First-principles data

Calculations on As_O in rutile SnO2 (#136) (charge +3, As relaxed off the site, like an interstitial beside a vacancy, no free-carrier scattering, 1e20 defects/cm³) with HSE06 (partly with r²SCAN force constants) + T-matrix and Boltzmann transport (remark: the same calculation in r2SCAN missed its lab check on dopants that give free carriers; the defect's scattering is probably a little low) yield a mean phonon-defect scattering rate at 1.5 THz (force-constant perturbation only) of 12 ns⁻¹, a mean phonon-defect scattering rate at 2 THz (force-constant perturbation only) of 100 ns⁻¹, a mean phonon-defect scattering rate at 3 THz (force-constant perturbation only) of 190 ns⁻¹, a mean phonon-defect scattering rate at 4 THz (force-constant perturbation only) of 150 ns⁻¹, a mean phonon-defect scattering rate at 6 THz (force-constant perturbation only) of 170 ns⁻¹ and a mean phonon-defect scattering rate at 8 THz (force-constant perturbation only) of 180 ns⁻¹.
Calculations on the surface reaction HCOOH_ads → HCOO_ads + H_ads on Mo(321) with 9.0 × 10¹⁴ cm⁻² of preadsorbed CO (1.11 nm² cell) with harmonic transition-state theory on optB88-vdW//rev-vdW-DF2 (remark: the same calculation in rev-vdW-DF2 missed its lab check on clean surfaces' barriers; the surface itself rearranges; the layer has a lower arrangement that the search missed; the search may have missed a lower arrangement of the layer) yield a log10 k_fwd (s⁻¹) at 200 °C of 5.3, a log10 k_fwd (s⁻¹) at 300 °C of 6.6 and a log10 k_fwd (s⁻¹) at 400 °C of 7.6.
Calculations on a C atom (in C6H18HfN3; bonded to 3 H and N; one of 6 alike) of the adsorbed product of the step Hf(NMe2)4 → Hf(NMe2)3* + NMe2* on bare TiN(100) (coverage 0.86 per nm²) with r²SCAN ΔSCF on r²SCAN+rVV10 geometries (remark: not checked against measurements; the program warned about the relaxation's electronic state; the product may have lower forms) yield an initial-state part of the C 1s shift (relative to C bonded to 3 H and N in gaseous Hf(NMe2)4, a mean over 8 such atoms, after adding the adsorbate-free surface's work function) of 0.55 eV.
Calculations on the reaction N-H* + N-Ti(NH2)3* → (N)2Ti(NH2)2* + NH3 (condensation; following N-H* + TiCl4 → N-TiCl3* + HCl and then N-TiCl3* + NH3 → N-TiCl2(NH2)* + HCl and then N-TiCl2(NH2)* + NH3 → N-TiCl(NH2)2* + HCl and then N-TiCl(NH2)2* + NH3 → N-Ti(NH2)3* + HCl; the grafted Ti is bonded to one NH and one NH2 of the surface) on (NH2 + H)/AlN(10-10) at a coverage of one NH2 on each surface Al and one H on each surface N (0.93 nm² cell) with r²SCAN+rVV10 (remark: not checked against measurements; the path ends above the lowest product, and the step's own rise may be far lower) yield an overall activation energy (maximum energy increase from any state to any later state, including desorption) of 0.89 eV.
With DFT-r2SCAN, we obtain for C on S's site next to Re on Mo's site in 2H-MoS2 (P63/mmc) (2H polytype, at the measured lattice, charge +1) an average partial charge from Bader analysis of 2 molybdenum atoms 4.0 Å away from the defect center of 1.28 e and an average partial charge from Bader analysis of 2 sulfur atoms 4.1 Å away from the defect center of -0.62 e.
Calculations on the Si-C bond scission of SiF3-CH2NH2 by water in aqueous solution (cluster model of an as-made or plasma-exposed low-k film) (3 further explicit waters, in pure water, associative path) with ωB97M-V/C-PCM//B3LYP-D4 (remark: this method missed its lab check) yield a G(product complex) − G(separated reactants) at 25 °C of -161.7 kJ mol⁻¹.
Calculations on the removal of one surface atom as AlF3(g) on rearranged form of fluorinated α-Al2O3(1-102), with terminal F and bridging F, after replacing 1.6 O per nm² by 2 F each (1.22 nm² cell) with rev-vdW-DF2//r²SCAN+rVV10 (remark: not checked against measurements; a rebuilt layer, which a real surface needn't reach; an upper bound) yield a minimum removal energy over the sites sampled, any ligands coming from the surface of 2.85 eV.
With HISS + one-dimensional multiphonon theory with HSE06 coupling, we obtain for As_Si-Ni_i in Si-I (net spin 0 μB at charge +1 and 1 μB at charge 0) (remark: the pair isn't bound at some charges; depends on the cell's size; from an extrapolated curve; such values missed their lab check badly, and real capture can be far faster) an electron capture cross-section σn at room temperature via direct multiphonon emission, defect charge q = +1 before capture of 6.6e-15 cm².
Calculations on the nearest metal to an H on metal at an O vacancy holding one H (charge -1; with two electrons trapped on metals) in amorphous In-Ga-Zn oxide (In:Ga:Zn = 1:1:4) with LAK ΔSCF on r²SCAN geometries (remark: not checked against measurements; a learned potential made the glass; without the cell's charged background, about 0.2 eV higher per unit of positive charge; most sites may ionize in a larger cell; some sites include a lasting rearrangement of the glass; most sites are probably less stable than at charge +1) yield a mean Ga 2p core-level binding-energy shift over 5 Ga sites (relative to the Ga mean in the defect-free film) of 0.03 eV, a lowest Ga 2p binding energy shift among 5 Ga sites with respect to the Ga average in the defect-free film of -0.26 eV, an Eb(Ga 2p, highest of 5 Ga sites) − Eb(Ga 2p, defect-free film mean) of 0.23 eV, a mean Zn 2p core-level binding-energy shift over 16 Zn sites (relative to the Zn mean in the defect-free film) of 0.14 eV, a lowest Zn 2p binding energy shift among 16 Zn sites with respect to the Zn average in the defect-free film of -0.54 eV and an Eb(Zn 2p, highest of 16 Zn sites) − Eb(Zn 2p, defect-free film mean) of 0.62 eV.
With DFT-r2SCAN, we obtain for a Ga vacancy with added 2 H near the interface of Al2SiO5 on GaN(0001) (3.5 Å into the GaN from interface 1, the Ga face, (0001), of GaN against Al2SiO5) (remark: one site in one model; not checked against measurements) a binding energy of 2 H relative to free atoms (positive = bound), in charge state 0 before and after of 9.46 eV, a binding energy of 2 H relative to free atoms (positive = bound), in charge state -1 before and after of 9.67 eV and a binding energy relative to 2 free H atoms (positive if bound), Fermi level at the CBM of GaN of 8.27 eV.
With r²SCAN molecular dynamics, we obtain for the B primary knock-on atom (PKA) in BN (hexagonal BN structure, bonded to 3 N, 192-atom cell at 0 K, at r2SCAN+rVV10's lattice, kicked about 3° off [0001], 88° from pointing at a bonded neighbour, on a line that passes 0.2 Å from the N atom 3.2 Å ahead, one trajectory after a recoil of 39.1 eV) a PKA kinetic energy at t = 22.97 fs of 1.44 eV, a PKA kinetic energy at t = 34.95 fs of 4.58 eV, a PKA kinetic energy at t = 50.59 fs of 3.61 eV, a PKA kinetic energy at t = 76.27 fs of 4.11 eV, a PKA kinetic energy at t = 114.59 fs of 1.74 eV and a PKA kinetic energy at t = 171.14 fs of 1.50 eV.
Calculations on F_O-F_O in bixbyite Y2O3 (charge +1, spin 1/2, about C1 symmetry, nucleus: O with 4 Y at 2.22 to 2.33 Å, 4.23 Å from the atom with the most spin) with r²SCAN on HSE06 geometries (remark: this charge is never the stable one) yield a ¹⁷O quadrupole coupling constant of -0.71 MHz and a N↑ − N↓ in the atom's Voronoi cell of 0.043 electrons.
With DFT-HSE06, we obtain for F_O-Ti_Zr in monoclinic ZrO2 (charge 0, spin 1/2, on the O site with 3 Zr at a mean 2.09 Å, about C1 symmetry, nucleus: O with 1 Ti at 2.03 Å and 2 Zr at 2.05 to 2.11 Å, 2.03 Å from the atom with the most spin) a ¹⁷O A-tensor eigenvalue of smallest magnitude of -0.29 MHz, an oxygen-17 hyperfine interaction tensor eigenvalue with the middle absolute value of 5.32 MHz, a ¹⁷O principal hyperfine coupling constant (largest in magnitude) of 6.77 MHz and a core contribution to the ¹⁷O Fermi contact term of 0.09 MHz.
With HSE06-D3(BJ)//r²SCAN+rVV10, we obtain for the reaction Zr* + 4 F* + 2 Hacnac(g) → Zr vacancy + ZrF2(acnac)2(g) + 2 HF(g) (acnac = 4-iminopent-2-en-2-olate) at a top Zr atom (originally bonded to 6 F; already out on the surface, 6.4 Å from its lattice site) on fluorinated (-111) surface of monoclinic ZrO2 with 18.0 F atoms per nm² (in a rebuilt form of the surface, 1.33 nm² cell) (remark: r2SCAN+rVV10 missed its lab check on which materials etch; the surface has many rebuilt forms, and lower ones may exist; the surface is metastable, as it has a lower form) an overall reaction energy per removed atom of 2.36 eV.
With rev-vdW-DF2, we obtain for the band of the O-H stretch of hydrogen-bonded OH bonded to In and Zr (one mode per cell) at the reacting site before the step O-ZrCl3* + H2O → O-ZrCl2(OH)* + HCl (earlier: ZrCl4 binds at O-H and loses Cl as HCl) on amorphous InGaZnO4 surface with 6.9 OH groups per nm² (1.2 nm² cell) (remark: such values missed their lab check in r2SCAN+rVV10; one small patch, and a learned potential made the glass; other bonds also changed, which the equation doesn't show) a harmonic frequency of 2361 cm^-1.
With HSE06-D3(BJ)//r²SCAN+rVV10, we obtain for the etch step (*Ge)2(*GeH)Ge(SH) + HBr(g) → (*Ge)2(*GeH)GeBr + H2S(g) (HBr replacing SH) on (100) face of germanium in the 2×1 reconstruction, with each dimer passivated by one SH and one H and SH confined to one side of the row (at the Ge that starts bonded to S at 2.27, Ge at 2.45, Ge at 2.46 and Ge at 2.51 Å, whose 2.27 Å bond breaks, 1.28 nm² cell) (remark: its k-points omit Γ, so the gap may be too wide) a calculated electronic band gap of the thin slab prior to the step, with surface states included of 1.73 eV, a slab valence band maximum (VBM) including surface states, relative to vacuum, before reaction of -5.61 eV, a lowest unoccupied level of the slab relative to the vacuum level before reaction of -3.87 eV, a calculated band gap of the thin slab at the transition state, including surface states of 1.50 eV, a calculated HOMO–LUMO gap of the thin slab after the step (including surface states, any gaseous product removed) of 1.75 eV and an E_HOMO − E_vac of the slab (after the step, any gaseous product desorbed) of -5.69 eV.
Calculations on the band of the C-C stretch of CH bonded to two C and Ru (mixed with the bend of CH bonded to two C and Ru; the 2nd highest in wavenumber of 5 such; 2 modes per cell) at the reacting site after the step RuCp2 → Ru(C5H5)* + C5H5* on clean Ru(0001) (1.0 nm² cell) with DFT-PBEsol (remark: not checked against measurements; the product may have lower forms) yield an integrated IR absorption intensity per cell, polarised along the surface normal of 0.0 km/mol.
Calculations on an O atom (bonded to 2 In and 2 Zn; 3.52 Å from the defect) at interstitial H (charge +1; as a hydroxyl; nearest metals Ga at 2.6 Å, Ga at 2.6 Å, In at 2.7 Å, Zn at 2.8 Å and Ga at 2.8 Å) in amorphous In-Ga-Zn oxide (In:Ga:Zn = 2:3:1) with HSE06 on r²SCAN geometries (remark: such values missed their lab check; a learned potential made the glass; includes a lasting rearrangement of the glass) yield a C_Q(¹⁷O) of -1.96 MHz.
With LAK ΔSCF on r²SCAN geometries, we obtain for an Al atom (bonded to 1 F at 1.71 Å and 3 O at 1.75 to 1.79 Å; bonded to the added F; 3.5 Å into the amorphous Al2O3 from the electrode's outer plane) at interstitial F (2.0 Å into the amorphous Al2O3 from the electrode's outer plane) in a stack of a-Al2O3 between two TaN(001) contacts (4.8 extra O/nm²) (remark: atoms' shifts narrowly missed their lab check; one small model of the interface; the stack has a lower, rebuilt form; the frozen core made Al's shifts 12% off in test molecules) a XPS binding-energy shift of Al 2p from the same atom's defect-free value of 0.52 eV.
With r²SCAN-D4/SMD//B3LYP-D4, we obtain for the Si-O hydrolysis step in acidic wet etching of low-k OSG (modeled by the Si(CH3)(OH)2-OH cluster) with aqueous H3O⁺ (3 further explicit waters, etchant at 1 mol/L, associative path) (remark: this method missed its lab check; the change with temperature is unreliable; probably too high, as the hydronium must stay beside the bond) a common logarithm of the transition-state theory (TST) rate per bond per second in 1 molar etchant at 80 °C of 0.1 and a common logarithm of the transition-state theory (TST) rate per bond per second in 1 molar etchant at 160 °C of 0.6.
With r²SCAN+rVV10, we obtain for W(NtBu)2(NMe2)2 adsorbed on bare GaAs(110) (coverage 0.55 per nm², intact) a surface deformation energy of 0.41 eV, a deformation energy of the adsorbate of 0.50 eV, an interaction energy between the deformed adsorbate and the deformed surface of -2.37 eV and a nonlocal correlation contribution to the adsorption energy (dispersion) of -0.79 eV.
With rev-vdW-DF2, we obtain for the band of the O-H stretch of weakly hydrogen-bonded OH bonded to Hf and Si (one mode per cell) at the reacting site after the step Ga-O-H* + HfCl4 → Ga-O-HfCl3* + HCl (earlier: GaMe3 binds at O-H and loses Me as CH4, then H2O replaces the grafted group's Me with OH, releasing CH4 (twice)) on α-cristobalite SiO2(101) with 4.9 single silanols per nm² (1.6 nm² cell) (remark: not checked against measurements; the product may have lower forms) an integrated IR absorption intensity per cell, polarised along the surface normal of 12 km/mol.
With r²SCAN ΔSCF on r²SCAN+rVV10 geometries, we obtain for a C atom (bonded to 2 H and 2 C; one of 2 alike) of intact adsorbed Ru(EtCp)2 on (100)-oriented Si0.5Ge0.5 with a bare surface (tilted dimers, p(2×2) superstructure) (coverage 0.82 per nm²) (remark: its lab check passed, but had no case like this; one random arrangement of the alloy; partly dissociated, with a bond stretched by over 18%) a C 1s binding energy (referenced to the vacuum level of the adsorbate-free surface, calibrated to one measured line) of 290.06 eV.
With HSE06 on r²SCAN geometries, we obtain for an O atom (bonded to 2 In and 1 Ga; 3.79 Å from the defect) at an O vacancy holding one H (charge -1; as H on metal; the missing O was bonded to 2 In and 2 Ga; nearest metals In at 1.8 Å, Ga at 2.0 Å, In at 2.1 Å, Ga at 2.5 Å and Ga at 3.7 Å) in In-Ga-O in the amorphous phase (In:Ga at. ratio 1:2) (remark: such values missed their lab check; a learned potential made the glass; metals trap two of the electrons, and in HSE06 such forms are almost never as stable as charge +1) a C_Q(¹⁷O) of 6.32 MHz.